Computed values

DFT (r2SCAN) gives UAuSn (P63/mmc) an orbital-resolved DOS at E_F for U 6d (eV⁻¹ per U atom) of 0.33, an orbital-resolved DOS at E_F for U 5f (eV⁻¹ per U atom) of 0.45, an orbital-resolved DOS at E_F for Au 5d (eV⁻¹ per Au atom) of 0.054, an orbital-resolved DOS at E_F for Sn 5s (eV⁻¹ per Sn atom) of 0.007 and an orbital-resolved DOS at E_F for Sn 5p (eV⁻¹ per Sn atom) of 0.14.

DFT (r2SCAN) gives Sr₂PdZn₆ (P3̄m1) a single-crystal elastic constant C11 of 75.3 GPa, a single-crystal elastic constant C12 of 30.1 GPa, a single-crystal elastic constant C13 of 48.6 GPa, a single-crystal elastic constant C33 of 90.7 GPa, a single-crystal elastic constant C44 of 29.9 GPa and a single-crystal elastic constant C14 of 15.7 GPa.

DFT (r2SCAN) predicts that NbNiB₂ (Pnma) has a plasma frequency ω_p of 3.69 eV, a root-mean-square Fermi velocity of 3.46 ×10⁵ m/s, a figure of merit ρ_0λ of 13.3 ×10⁻¹⁶ Ω m², a minimum plasma frequency of 3.62 eV, a plasma frequency along the direction where it is highest of 3.83 eV and a resistivity × MFP along the best axis of 12.1 ×10⁻¹⁶ Ω m².

r2SCAN+U gives TlSnVF₆ (P1) a hole effective mass at 6° from [011̄] of 6.3 mₑ and a hole effective mass at 3° from [011] of 19 mₑ.